Computed values

## 4H-SiC, magnesium incorporated on the silicon sublattice, Si_k site, net magnetic moment 1 μB when the charge is -1 and 0 μB when it is -2
DD-r2SCAN results
remark: such barriers missed their lab check, and real ones can be far lower
classical electron-capture energy barrier from the crossing of the configuration-coordinate curves, initial charge -1: 1.58 eV
E_b (Marcus), electron capture, q = -1: 2.04 eV
Marcus barrier for hole capture in charge state -2: 0.53 eV

## gas-phase dissociative electron attachment e⁻ + Zr(MeCp)(OMe) → Zr(MeCp)⁻ + OCH3
ωB97M-V//ωB97X-D3(BJ) results
remark: not checked against measurements; spin-contaminated
thermodynamic threshold (T = 0 K): 4.53 eV

## hydrogenated a-SiCN containing 39 atom % H (Si₃₆N₂₂C₂₈H₅₄ supercell), reaction Si-C + HCl → Si-Cl + H-C of one molecule with one Si-C bond, one bond chosen as representative, 1.87 Å long, coordination 1 N + 3 C at the attacked Si and 2 H + 2 Si at the leaving C, angles to the bond at that C 105°, 113°, 117°
rev-vdW-DF2 on r2SCAN+rVV10 geometries results
remark: not checked against measurements; the glass is a bond-switching model
insertion energy of the intact molecule from the gas phase to a site beside the bond in the empty glass: -0.35 eV

## bare Ru(0001) surface, surface Ru atom (bonded to 9 Ru, and to C and Ru of the adsorbate; level with the adsorbate-free surface's top heavy atom) beside intact adsorbed (benzene)(1,3-cyclohexadiene)ruthenium, at a coverage of 0.99/nm²
RPBE ΔSCF on r2SCAN+rVV10 geometries results
remark: its lab check passed, but had no case like this; partly dissociated, with a bond stretched by over 18%; at best metastable, as a reacted form is lower
binding energy E_b of the ruthenium 3d5/2 level with respect to the Fermi energy after calibration to one experimental line: 279.75 eV
Ru 3d5/2 chemical shift referenced to the substrate's own Ru 3d5/2 line: -0.25 eV

## aqueous cleavage of the Si-O bond of Si(OH)-O at a corner of the prism Si6O9, on the edge between its two triangles, whose other corners bear H (a cluster model of SiO2) by water (helped by H3PO4), plus 3 explicit H2O, etchant conc. 1 M, proceeding associatively
ωB97M-V/SMD//B3LYP-D4 results
remark: this method missed its lab check
ΔG(separated reactants → reactant complex) at 25 °C: 19.9 kJ/mol
Gibbs energy of activation Δ‡G for TS1 measured from the isolated reactants (formation of the Si-O bond, 25 °C): 58.6 kJ/mol
G(first intermediate, adduct) − G(separated reactants) at 25 °C: 47.1 kJ/mol
Gibbs free energy of TS2 (2 H transfers) relative to the separated reactants at 25 °C: 74.4 kJ/mol
Gibbs free energy change from the separated reactants to the second intermediate, an adduct, at 25 °C: 74.0 kJ/mol
free energy of TS3 with respect to the isolated reactants at 25 °C for Si–O bond cleavage with 3 hydrogen transfers: 102.6 kJ/mol

## Fe-substituted m-phase HfO₂ (P21/c) with a Fe cation fraction of 6.25% and a compensating O-vacancy fraction of 1.56%, cell and ions relaxed to zero stress, single Hf₃₀Fe₂O₆₃ SQS cell
LDA results
remark: not checked against measurements
mean high-frequency relative permittivity: 5.16

## HfO2 [Pca21], vacancy of Hf next to a vacancy of O, charge -3, spin 1/2, on the O site with 3 Hf at a mean 2.10 Å, about C1 symmetry, nucleus: O with 4 Hf at 2.11 to 2.30 Å, 2.22 Å from the atom with the most spin
DD-PBE0 on HSE06 geometries results
remark: the electron may be partly the host's own
¹⁷O hyperfine coupling (A_xx + A_yy + A_zz)/3: -21.8 MHz
anisotropic ¹⁷O hyperfine coupling constant b (A∥ = a + 2b): -5.46 MHz
nuclear quadrupole coupling constant of ¹⁷O: -1.19 MHz
net unpaired spin inside the atomic Voronoi polyhedron: 0.085 electrons

## addition channel of the gas-phase MoO₂I₂ + N₂H₄ reaction leading to MoO(NH₂NH)(OH)I₂
transition-state theory with Eckart tunneling on ωB97M-V//ωB97X-D3(BJ) results
remark: not checked against measurements; may be far slower at low pressure
log₁₀ of the rate coefficient in cm³ molecule⁻¹ s⁻¹ at 100 °C in the high-pressure limit: -22.8
log₁₀ of the rate coefficient in cm³ molecule⁻¹ s⁻¹ at 200 °C in the high-pressure limit: -21.3
log₁₀ of the rate coefficient in cm³ molecule⁻¹ s⁻¹ at 300 °C in the high-pressure limit: -20.3
log₁₀ of the rate coefficient in cm³ molecule⁻¹ s⁻¹ at 400 °C in the high-pressure limit: -19.5